Formula & Case & Method & Calculated E_g^dir [eV] \\
\hline
Ge2 H1 Si2 & sheet, bromine replacing the outermost hydrogen & DFT-PBE & 0.489 \\